According to r²SCAN+rVV10, CO2 adsorbed on clean Ge(100)-(2×2), primitive cell, buckled dimers (non-dissociative adsorption, θ = 0.78 nm⁻²) has an E_def,surf of 0.00 eV, a deformation energy of the adsorbate of 0.00 eV, an adsorbate-surface interaction energy E_int at the adsorbed geometry of -0.28 eV, a non-local van der Waals contribution to the adsorption energy of -0.14 eV, a change in zero-point energy upon adsorption of 0.01 eV and a highest adsorbate harmonic frequency of 2397 1/cm. At the DFT (PBEsol) level, Pt solute substituting for Al at the edge dislocation with Burgers vector 1/2⟨110⟩ in aluminium (Al) (Fm-3m, No. 225) (slip vector 1/2⟨110⟩ on (111), line sense along ⟨112⟩, one defect per 9.8 Å of dislocation length) shows a nearest-neighbor distance of Pt at the dislocation core of 2.63 angstrom, a net charge of Pt at the dislocation core from Löwdin population analysis of 0.47 e, a lowest-energy site to core center distance of 3.6 angstrom and an excess Voronoi cell volume at its preferred segregation site in the solute-free core of -2.0 %. According to transition-state theory on optB88-vdW//r²SCAN+rVV10, the reaction MoO2Cl2 → MoOCl2* + O* at a full inhibitor layer of ethanol (bound by EtOH → C2H5O* + ½ H2; 5.7 per nm²), less one molecule per cell, on clean ruthenium (0001) surface (surface cell area 1.57 nm², p = 10 Pa) (remark: not checked against measurements; from a constrained structure, not a true saddle; its electronic state is in doubt; the inhibitors move aside, over an unknown barrier; the rate leaves out the wait in a deeper state, so may be far too fast; the top may be a constrained point on the way into the layer; with estimated vibrations) has a log10 of the reverse rate constant in s⁻¹ at 400 °C of 0.5. According to DFT (PBEsol), wurtzite Al0.75Sc0.25N with substitutional Ca on 6.25% of cations, charge-compensated by N vacancies on 2.08% of the N sublattice (zero pressure, one Al33Sc12Ca3N47 SQS, single-domain state) (remark: the same calculation in r2SCAN+rVV10 missed its lab check) has a piezoelectric strain coefficient d33 of 24.6 pm/V, a piezoelectric strain coefficient d31 of -8.8 pm/V, a piezoelectric strain coefficient d15 of -3.9 pm/V and a film piezoelectric modulus d33,f under substrate clamping, along c of 14.12 pm/V. At the rev-vdW-DF2//r²SCAN+rVV10 level, the reaction 1/2 H2(g) → H(surface) on initially clean Ni(111) after adsorption of 6.4 H atoms per nm² (surface unit cell of 0.62 nm²) (remark: r2SCAN+rVV10 missed its lab check; its electronic state is in doubt) shows a mean energy of reaction for building up this coverage from zero of -0.54 eV and a coverage-averaged reaction energy, 4.8 nm⁻² → this coverage of -0.56 eV. According to rev-vdW-DF2, CH3CH* → CH3* + CH* on Co(0001) (remark: not checked against measurements) has a reaction energy with each species adsorbed separately of -0.15 eV. At the harmonic transition-state theory on rev-vdW-DF2 level, the reaction Ru(tmm)* → Ru* + tmm* on Ru/Si-terminated CsCl-type RuSi(110) (tmm: trimethylenemethane) (remark: this method missed its lab check on barriers) shows a log10 of the forward rate constant in s⁻¹ at 200 °C of -6.3, a log10 of the forward rate constant in s⁻¹ at 300 °C of -3.0, a log10 of the forward rate constant in s⁻¹ at 400 °C of -0.7 and a log10(k_rev/s⁻¹) at 300 °C, per site at unit coverages of 4.5. According to HSE06 hybrid DFT, an adatom of Cl on free-standing monolayer 1T-HfSe2 (remark: depends on the cell's size; not checked against measurements) has a binding energy of the free neutral atom to the sheet (positive if bound) of 0.88 eV. According to HSE06 ΔSCF, an O atom (bonded to 2 Si at 1.64 to 1.66 Å with an angle of 145°; 1.7 Å from the defect's centre; 0.1 Å into the Si from the Si/SiO2 interface at the channel's upper face) at a Si dangling bond (backed by two Si and one O) (charge 0; spin moment 1 μB; 0.5 Å into the Si from the Si/SiO2 interface at the channel's upper face) in a stack of lanthanum-doped HfO2/SiO2 on (001) silicon (remark: atoms' shifts narrowly missed their lab check; one small model of the interface; the mean of any spin-split line) has a defect-induced shift in the O 1s binding energy of the same atom of -0.09 eV. At the r²SCAN+rVV10//rev-vdW-DF2 level, the dissociation of adsorbed CF2C(O)CHC(CF2)O into adsorbed CF2C(O)CHC(CF)O and F on Cu(111) (remark: not checked against measurements) shows a reaction energy with each species adsorbed separately of 0.24 eV. At the r²SCAN+rVV10 on rescaled r²SCAN geometries level, O_i in iridium monosilicide (IrSi) (Pnma, No. 62) (energetically most favorable site, gaseous O2 as the O reservoir) (remark: not checked against measurements) shows a heat of solution without zero-point correction of 0.04 eV and a solution energy including r2SCAN zero-point energy of 0.09 eV. At the r²SCAN on HSE06 geometries level, the Zn_Ga-Sn_In associate in indium gallium zinc oxide (InGaZnO4) (P2/m, No. 10) (Ga and Zn ordered in rows, charge +1, spin 1/2, on the In site with 6 O at a mean 2.19 Å, about Cs symmetry, nucleus: Ga with 5 O at 1.89 to 2.00 Å, 1.94 Å from the atom with the most spin) (remark: the isotropic part lacks core polarization; in a test radical the isotropic part was over 25% off the all-electron value) shows an A_iso(⁶⁹Ga) of -62.0 MHz and a b(⁶⁹Ga) (axial hf term, A∥ = a + 2b) of 0.77 MHz. At the optB88-vdW on rev-vdW-DF2 geometries level, an ordered monolayer of the alkyne C8H6 (Si-H* + R-C≡CH → Si-CH=CHR*, R = phenyl) on Si(111), with one H on each top Si atom (3.91 molecules per nm², 2 per cell) (remark: this kind of calculation missed its lab check; such changes were mostly too negative) shows a coating-induced vacuum level shift without band bending of -0.93 eV. At the rev-vdW-DF2 level, W in place of one Co atom 1.9 Å below the Co/Si-terminated CoSi2(110) surface (remark: this method missed its lab check on pure metals; reference state: metastable, as the impurity lies lower away from the site) shows a solute segregation energy (zero at the corresponding site 3.8 Å deep, negative where this site is more stable) of -0.13 eV. According to r²SCAN-D4//ωB97X-D3(BJ), the gas-phase dissociative electron attachment e⁻ + tBu-amd → CH3CNC(CH3)3 + NtBu⁻ (parent molecule: the neutral radical of the N,N'-di-tert-butylacetamidinato ligand) (remark: not checked against measurements) has a thermochemical threshold E_th(0 K) of 2.71 eV. At the rev-vdW-DF2 level, SiH3CH3 adsorbed on Si-terminated ZrSi2(021) (axes c < a < b) (remark: this method missed its lab check on binding energies) shows a ΔG of adsorption at 200 °C and a pressure of 10 Pa, harmonic adsorbate model of 0.66 eV, a ΔG of adsorption at 300 °C and a pressure of 10 Pa, harmonic adsorbate model of 0.88 eV and a ΔG of adsorption at 400 °C and a pressure of 10 Pa, harmonic adsorbate model of 1.09 eV. At the PBEsol on HSE06 geometries level, B_Si in α-quartz silicon(IV) oxide (P3_221, No. 154) (charge 0, spin 1/2, about C1 symmetry, nucleus: Si with 4 O at 1.61 to 1.62 Å, 4.18 Å from the atom with the most spin) shows a Voronoi atomic spin population ρ of 0.000 electrons. At the ωB97M-V//ωB97X-D3(BJ) level, the gas-phase dissociative ionization e⁻ + Ru(CO)3 → Ru(CO)2⁺ + CO + 2 e⁻ (remark: not checked against measurements; unsure, as CCSD(T) disagrees) shows a thermochemical threshold E_th(0 K) of 8.74 eV. According to TASK on r²SCAN geometries, the (11-20) prismatic stacking fault in aluminium nitride (AlN) (P6_3mc, No. 186) (displacement vector 1/2[1-101], one fault every 30 Å) (remark: not checked against measurements; a shift away from the gap comes only from the repetition) has a theoretical band gap reduction of 0.193 eV, a VBM shift relative to the perfect crystal of -0.002 eV and a ΔE_c relative to the perfect crystal (positive = higher in energy) of -0.195 eV. At the binary-encounter-Bethe (BEB) theory on Hartree-Fock orbitals with an ωB97M-V threshold level, gaseous BCl3(PMe3) (name: trichloro(trimethylphosphine)boron) (remark: not checked against measurements) shows a rate coefficient for ionization by electron impact (Maxwell–Boltzmann distribution, k_BT_e = 2 eV) of 4.4e-16 m³/s, a rate coefficient for ionization by electron impact (Maxwell–Boltzmann distribution, k_BT_e = 3 eV) of 4e-15 m³/s, a rate coefficient for ionization by electron impact (Maxwell–Boltzmann distribution, k_BT_e = 5 eV) of 2.8e-14 m³/s and a rate coefficient for ionization by electron impact (Maxwell–Boltzmann distribution, k_BT_e = 10 eV) of 1.5e-13 m³/s. At the LAK on r²SCAN geometries level, an O atom (bonded to 2 In and 2 Zn at 1.93 to 2.19 Å) in amorphous multicomponent oxide with In, Ga and Zn cations in a mole ratio of 1:1:4 (quenched sample no. 2, free of defects) (remark: such values missed their lab check; a learned potential made the glass) shows a NQCC C_Q for ¹⁷O of 2.97 MHz. According to r2SCAN meta-GGA, a Si dangling bond (backed by three Si, a centre of the Pb family) near the interface of SiO2/Si(110) (0.7 Å into the Si from interface 2, total charge 0, reaction: Si• + H2 → Si-H + H) (remark: one path at one site in one model; the released atom ends up bonded, not free; the same calculation in HSE06 missed its lab check) has an E_IS relative to neutral DB + H2(g) of 0.48 eV, a transition-state energy relative to the isolated neutral dangling bond and gas-phase H2 of 1.47 eV, an energy change from the isolated neutral dangling bond and gaseous H2 to the final state of 0.82 eV and a reaction energy referenced to isolated reactants, with the products fully separated of 1.29 eV. According to ωB97M-V//ωB97X-D3(BJ), the gas-phase dissociation HfCl2(OtBu)⁻ → HfCl2⁻ + OtBu (remark: not checked against measurements) has a ΔE_diss(0 K) of 4.93 eV. According to PBE0-D3(BJ)//ωB97X-D3(BJ), the gas-phase dissociative ionization e⁻ + nPrCOOH → CH3CH2CH2CO + OH⁺ + 2 e⁻ (parent molecule: butyric acid) has a thermochemical threshold E_th(0 K) of 17.55 eV. At the transition-state theory on rev-vdW-DF2//r²SCAN+rVV10 level, the reaction [C6H6N]* + MoOCl4 → Cl* + [C6H6N]MoOCl3 at a full inhibitor layer of aniline (bound by aniline + OH* → C6H6N* + H2O; 4.5 per nm²), less one molecule per cell, on amorphous Al2O3 with 7.2 OH/nm² (surface cell area 1.11 nm², p = 10 Pa) (remark: not checked against measurements; from a constrained structure, not a true saddle; one patch of a glass that a learned potential made; the slab has a lower form; with estimated vibrations) shows an Arrhenius parameter E_a for the rate constant from the adsorbed state at 400 °C of 0.87 eV, a common logarithm of the forward reaction rate coefficient (per second, from the adsorbed state) at 400 °C of 6.7 and a decadic logarithm of the reaction probability per incident molecule at 400 °C of -4.3. According to ωB97M-V//ωB97X-D3(BJ), gaseous SiH3(OCH2CF3) (name: (2,2,2-trifluoroethoxy)silane) has an O(2p) character of the hole left by vertical ionisation of 52 %, a H(1s) character of the hole left by vertical ionisation of 28 %, a C(2p) character of the hole left by vertical ionisation of 6 %, a F(2p) character of the hole left by vertical ionisation of 5 %, a Si(3p) character of the hole left by vertical ionisation of 4 % and a root-mean-square (RMS) radius of the orbital from which the electron is removed in vertical ionization of 1.8 angstrom. According to r²SCAN with semicore states, an O atom (bonded to 3 In and 1 Zn at 2.06 to 2.31 Å) in amorphous In-Ga-Zn oxide (In:Ga:Zn = 4:1:1) (defect-free, quenched sample 1) (remark: such values missed their lab check; a learned potential made the glass) has a NQCC C_Q for ¹⁷O of 2.95 MHz. At the scalar-relativistic r²SCAN level, an isolated pair of neutral Te and Os atoms (lowest electronic state found) shows an energy gap between the two lowest electronic configurations found at 1.1 Å of 0.86 eV, an energy gap between the two lowest electronic configurations found at 1.2 Å of 0.83 eV, an energy gap between the two lowest electronic configurations found at 1.3 Å of 0.37 eV, an energy gap between the two lowest electronic configurations found at 1.4 Å of 0.60 eV, an energy gap between the two lowest electronic configurations found at 1.6 Å of 0.60 eV and an energy gap between the two lowest electronic configurations found at 1.8 Å of 0.03 eV. According to ωB97M-V//ωB97X-D3(BJ), gaseous Mo(CO) (name: carbonylmolybdenum) (remark: a ground state's spin is unsure; spin-contaminated; not a one-electron transition, so may not be a spectrum's first strong band) has a ΔE for anion relaxation from the neutral equilibrium structure of -0.01 eV. At the harmonic transition-state theory on RPBE//rev-vdW-DF2 level, the reaction CH2C* → CH2* + C* on Al/Sc-terminated Al3Sc(111) (remark: an adsorbed atom has sunk below the surface) shows a log10(k_rev/s⁻¹) at 300 °C, per site at unit coverages of -5.3. At the ωB97M-V//r²SCAN+rVV10 level, the etch reaction HfF4(s) + 2 HNMe2(g) → HfF2(NMe2)2(g) + 2 HF(g) of HfF4 (bulk) (C2/c) (remark: only r2SCAN+rVV10 has a lab check's verdict) shows an overall reaction energy per atom removed of 5.02 eV. At the LAK on r²SCAN geometries level, an O atom (bonded to 3 In and 1 Zn at 2.04 to 2.24 Å) in amorphous In-Ga-Zn oxide (In:Ga:Zn = 10:1:1) (defect-free, quenched sample 4) (remark: such values missed their lab check; a learned potential made the glass; the sign means little, as η is near 1) shows a NQCC C_Q for ¹⁷O of -1.76 MHz.